Simulation summary

crystal & symmetry & system & functional & remark & result \\
\hline
tetragonal In6As5Sb & P-4m2, No. 115 & - & PBEsol & - & shear modulus (Hill average) 24.78 GPa; Young's modulus (Hill average) 64.33 GPa; elastic constant C11 90.86 GPa; elastic constant C12 26.76 GPa; elastic constant C13 42.15 GPa \\
tetragonal YRuIn5 & P4/mmm, No. 123 & neutral vacant Y site (Va_Y), 28-atom simulation cell, with respect to the elemental phases & r²SCAN & - & defect formation energy 2.8 eV \\
tetragonal WIr2Al & P4/mmm, No. 123 & (110) facet, thickness t = 10.0 Å & HSE06 & - & theoretical band gap 0.0 eV \\
Zr3AlC2 MAX phase & P6_3/mmc, No. 194 & P on the C site (P_C), substitution level 1/12 & PBEsol & - & substitution energy 0.0 eV \\
PdPtNi2Si4 & Pm & - & PBEsol & - & volume 13 Å³/atom \\
triclinic ordered PbS0.125Te0.875 & P-1, No. 2 & Sb on the Pb site (Sb_Pb) (site 2 of 4), substitution level 1/16 & r²SCAN & doubtful: the cells may differ in a second way, such as a distortion that only some of them made, so their differences needn't come from the stated change & theoretical widest gap near the Fermi level 0.878 eV; theoretical gap between filled and empty levels 0.000 eV \\
tetragonal Hf8Si & I4/mmm, No. 139 & - & r²SCAN & - & volume 21 Å³/atom \\
cubic Mo3Rh & Pm-3n, No. 223 & - & SevenNet-0 (machine-learned potential) & - & volume 16 Å³/atom \\
orthorhombic Y4CSeS & Imma, No. 74 & - & PET-OMAD-S (machine-learned potential) & - & energy of formation -1.3 eV/atom \\
MgSc4C2S & P-6m2 & (11-20) surface, 8.4 Å film & r²SCAN & - & mean distance to the nearest neighbour 2.337 Å; distance between the film's outermost nuclei 7.506 Å; shortest distance between two atoms 2.101 Å \\
HfNb2TiO8 & C2 & neutral Nb vacancy, 36-atom cell & r²SCAN & - & density of states within about 0.4 eV of the Fermi level 0.214 states/eV per atom; largest spin moment on one atom 0.079 μB \\
tetragonal W4Cr5 & I4/mmm, No. 139 & (110) facet, thickness t = 12.6 Å & PBEsol & - & work function 4.9 eV \\